Calculated properties

| Compound | Case | Theory | Remark | Result |
|---|---|---|---|---|
| thermal ALD of Ni$_{2}$Si on Ni-terminated δ-Ni$_{2}$Si(100) (b < a < c setting) using Ni(PF$_{3}$)$_{4}$ followed by SiH$_{3}$N(CH$_{3}$)$_{2}$ | doses: 10 Pa for 2 s then 100 Pa for 10 s, with 5 s purges | a mean-field microkinetic model on rev-vdW-DF2 (worse than guessing on published processes) | this model missed its lab check; growth from the precursor alone may be false; saturation is unsure, as dense layers rebuild the surface; no growth of Ni2Si, with solid C favoured; that may be false, as this functional puts deposition too far uphill | net Ni growth per cycle (100 °C) 0.014 atoms/nm²; net Si growth per cycle (100 °C) 0.029 atoms/nm²; net Ni growth per cycle (200 °C) 0.017 atoms/nm²; net Si growth per cycle (200 °C) 0.034 atoms/nm²; net Ni growth per cycle (300 °C) 0.020 atoms/nm²; net Si growth per cycle (300 °C) 0.040 atoms/nm² |
| thermal ALD of NiSi on Ni/Si-terminated NiSi(111) from NiCl2, then SiH2Cl2 | doses: 10 Pa for 2 s then 100 Pa for 10 s, with 5 s purges | a mean-field microkinetic model on rev-vdW-DF2 (worse than guessing on published processes) | this model missed its lab check; growth from the precursor alone may be false; by-products leave only because the model's crowding weakens their binding; unlimited, CVD-like growth from an endless supply of gas, off the film's composition, with solid NiCl2 favoured; the amount may depend on the film's assumed reach | net Ni growth per cycle (300 °C) 20 atoms/nm²; net Si growth per cycle (300 °C) 10 atoms/nm² |
| NiSi$_{2}$-on-NiSi$_{2}$(111) thermal ALD (Si-terminated starting surface, NiCl$_{2}$ pulse, then SiHCl$_{3}$ pulse, then H$_{2}$ pulse) | doses: 10 Pa for 2 s then 100 Pa for 10 s then 100 Pa for 10 s, with 5 s purges | a mean-field microkinetic model on optB88-vdW//rev-vdW-DF2 (worse than guessing on published processes) | this model missed its lab check; growth from the precursor alone may be false; some by-products' volatility is assumed; saturation is unsure, as dense layers rebuild the surface; self-limited growth, off the film's composition; the amount may depend on the film's assumed reach | net Ni growth per cycle (300 °C) 8.4 atoms/nm²; net Si growth per cycle (300 °C) 4.3 atoms/nm²; net Ni growth per cycle (400 °C) 12 atoms/nm²; net Si growth per cycle (400 °C) 5.9 atoms/nm² |